Calculated properties

| formula | symmetry | theory | remark | magnetization M [μB/atom] |
|---|---|---|---|---|
| europium titanium chromium arsenide EuTiCr₃As₅ | Cm | r²SCAN | the magnetic order is undecided | 1.0 |
| lithium chromium aluminum silicide LiCr₂AlSi₂ | P4mm | r²SCAN | - | 0.0 |